crystal; symmetry; case; method; remark; result
AuAgCu2; I4/mmm; -; MVS; -; "DOS within ~0.2 eV of E_F 0.273 states/eV per atom; average electron speed at the Fermi level 11.99 10⁵ m/s"
monoclinic NbWMoC3; Cm, monoclinic; -; PBEsol; -; computed VBM–CBM gap 0.00 eV
hexagonal BaGeP; P-6m2, hexagonal; -; HSE03; -; K_0 44 GPa
tetragonal LaScCu2O2Te2; P4mm, tetragonal; -; MACE-MPA-0 (machine-learned potential); -; formation enthalpy -1.83 eV atom⁻¹
Ti2TaAl3; Cmmm; -; OFR2; -; DOS within ~0.2 eV of E_F 0.634 states/eV per atom
orthorhombic TaMoN2; Pmma, orthorhombic; -; MACE-MPA-0 (machine-learned potential); -; formation enthalpy -0.69 eV atom⁻¹
orthorhombic Ti5Ga; Cmmm, orthorhombic; +3% uniaxial strain along [001], other dimensions held; HSE06; -; computed VBM–CBM gap 0.00 eV
orthorhombic Nb3MoRu2; Cmmm, orthorhombic; -; PET-OMAD-S (machine-learned potential); without LO-TO splitting; ω_max(Γ) 245 cm⁻¹
monoclinic K2CdCl4; C2/m, monoclinic; -; PBEsol; -; static dielectric constant 7.8
tetragonal BeZn2CdSe4; P-42m, tetragonal; on the lattice of BeZn2CdS4; HSE06; -; computed VBM–CBM gap 3.07 eV
monoclinic BeZnCd4Se6; Cm, monoclinic; -; r²SCAN; without LO-TO splitting; ω_max(Γ) 438 cm⁻¹
rhombohedral PbAl2HfSe6; R-3, rhombohedral; -; PBEsol; -; atomic volume 26.1 Å³ per atom
tetragonal ScZrZn; P4/nmm, tetragonal; on the lattice of ScZrAl; optB86b-vdW; -; DOS within ~0.2 eV of E_F 1.216 states/eV per atom
orthorhombic silver aluminum telluride (AgAlTe2); Pmn21, orthorhombic; +0.8% biaxial strain in the (100) plane; PBEsol; -; minimum optical phonon frequency ω_min at the Γ point (imaginary modes negative) 23.37 cm⁻¹
hexagonal Mn2Ge; P63/mmc, hexagonal; +0.5% biaxial strain in the (0001) plane; HSE06; doubtful; minimum optical phonon frequency ω_min at the Γ point (imaginary modes negative) 68.85 cm⁻¹
monoclinic ordered ZrTa0.5Nb0.5O4F; P2, monoclinic; +2.25% biaxial strain in the (001) plane, other dimensions held; HSE06; -; minimum optical phonon frequency ω_min at the Γ point (imaginary modes negative) 97.71 cm⁻¹